First-principles data

Q: What does DD-RSH-CAM with spin-orbit coupling give for rhombohedral Ba3Ta2O8 (space group R-3m, No. 166)?
A: The computed smallest vertical gap relative to the band gap E_g, both from DD-RSH-CAM is 0.03 eV.